formula & space group & method & remark & result \\
\hline
Al$_5$Sb$_3$Se$_3$ & Pmm2, No. 25 & r2SCAN and r2SCAN+rVV10 & signs depend on the cell's orientation & electrons' part of the Pockels coefficient (r13) -1.97 pm/V; electrons' part of the Pockels coefficient (r42) 1.97 pm/V; electrons' part of the Pockels coefficient (r51) -2.00 pm/V; electrons' part of the Pockels coefficient (r23) 2.06 pm/V; electrons' part of the Pockels coefficient (r33) -0.46 pm/V \\
MgCuLaSe$_3$ & P2$_1$/m, No. 11 & r2SCAN + spin-orbit coupling & The undoped crystal's own electrons and holes change the coefficient by 10 μV/K or more up to 10¹⁸ per cm³ at 900 K, and the second set's often at heavier doping and lower temperature too. Those values hang on the gap, and on giving electrons and holes the same relaxation time. r2SCAN usually makes a gap too narrow. HSE06 gives these bands a gap of 1.49 eV & undoped conductivity over relaxation time (600 K) 0.00044 ×10¹⁸ per Ω m s; undoped conductivity over relaxation time (900 K) 0.018 ×10¹⁸ per Ω m s \\